Simulation summary

compound; symmetry; functional; result
InSn2Bi; Fm-3m, cubic; r²SCAN+rVV10; "average atomic basin volume of indium from Bader analysis 25.5 Å^3; average atomic basin volume of tin from Bader analysis 27.8 Å^3; average atomic basin volume of bismuth from Bader analysis 29.8 Å^3"
Ce2Zn5Sn; Cmcm, orthorhombic; r2SCAN; "R(450 nm) 47 %; R(550 nm) 50 %; R(633 nm) 54 %; R(650 nm) 55 %"